DFT results

- MgAu3Zn (P21/m): r2SCAN meta-GGA DOS at the Fermi level (SOC included) 0.23 per eV per atom